First-principles data

[PBEsol+DMFT] MgV₂Cl₆ (magnesium vanadium chloride) (C2/m, No. 12), point defect v_Cl[0] (next to 2 Mg and 1 V), simulation box of 27 atoms (remark: not the ground state): largest lasting moment of a d shell in the paramagnet = 3.860 μB, largest instantaneous moment of a d shell = 3.908 μB
[HSE06] Heusler Co₂FeSi, point defect Pt_Co, 1/16 substitution: density of states within about 0.4 eV of the Fermi level = 0.115 states/eV per atom, spin polarisation near the Fermi level = 99.57 %, net spin moment of the cell = 49 μB, largest spin moment on one atom = 3.373 μB
[r2SCAN] intermetallic Ni₂Au₃CuSn₆ (P3̄m1, No. 164), point defect Cu_Au[0] (next to 1 Cu, 1 Ni and 6 Sn), simulation box of 36 atoms: density of states within about 0.4 eV of the Fermi level = 0.382 states/eV per atom
[mBEEF] ScZnIn2 (Cmcm): calculated band gap = 0.0 eV
[LDA] Ti₂Si (titanium silicide) (I4/mcm, No. 140): calculated band gap = 0.0 eV
[PBEsol] TiTa2Ge2 (P4/mbm), (100) surface, 10.1 Å film: surface energy = 2.6 J/m2
[HSE06] Ca2ZnNAs (P21/m), (100) surface, 12.7 Å film: calculated band gap = 1.1 eV
[PBEsol] PtNiAl2 (Fm-3m): formation energy = -0.8 eV/atom
[GFN1-xTB (tight binding)] Ge₃Si₃C₂ (Pm, No. 6): density of states within about 0.4 eV of the Fermi level = 0.206 states/eV per atom
[PET-OMAD-S (machine-learned potential)] Cu₃TaSe₂Te₂ (Cmm2, No. 35), point defect Ag_Cu (site 2 of 2), 1/12 substitution: substitution energy = 0.2 eV
[HISS] Ga₂PSb (I4̄2d, No. 122): calculated band gap = 1.9 eV
[r2SCAN] SrBi2HfS6 (R3) (remark: doubtful): electron effective mass = 0.82 m_e
[r2SCAN] ScTa2Ga4 (I4/mmm), (101) surface, 4.2 Å film: density of states within about 0.2 eV of the Fermi level = 0.822 states/eV per atom
[r2SCAN] K₈BC₇ (C222, No. 21), close dopant pair: net spin moment of the cell = 2 μB, largest spin moment on one atom = 0.299 μB, interaction energy of the pair (negative for attraction) = -0.869 eV
[PBEsol] CaWO4 (I41/a), Mg substituting for W, 1 in 8: substitution energy = 9.7 eV
[OFR2] InGa₂NAs₂ (Imm2, No. 44), point defect Si_Ga (next to 4 As), 10% Si doping: density of states within about 0.4 eV of the Fermi level = 0.125 states/eV per atom
[HSE06] intermetallic Mg₆AgAl (I4/mmm, No. 139), (100) surface, 11.2 Å thick: calculated band gap = 0.0 eV
[PBEsol] Sc₃GeN (P4/mbm, No. 127), (101) surface, 5.3 Å thick: surface energy = 1.8 J/m2
[SOGGA] KRhSeS (C2/m): volume = 21 Å³/atom
[HISS] intermetallic YNiGa (Pnma, No. 62): density of states within about 0.4 eV of the Fermi level = 0.474 states/eV per atom
[MACE-MPA-0 (machine-learned potential)] intermetallic Sc₂Ru₃Sn (P3̄m1, No. 164), point defect Fe_Ru (next to 6 Sc and 2 Sn), 1/18 substitution: substitution energy = 0.9 eV
[HSE06+D3(BJ)] In₄Te₂SeS (R3m, No. 160), point defect Bi_Te (site 1 of 2), 1/8 substitution: calculated gap between filled and empty levels = 0.000 eV
[GW (G₀W₀@r2SCAN)] CsH6AsC2Se2 (C2/c), Si substituting for As, 1 in 4 (remark: doubtful): calculated widest gap near the Fermi level = 2.893 eV
[PBEsol] MgTi4InN2 (P-6m2): formation energy = -1.1 eV/atom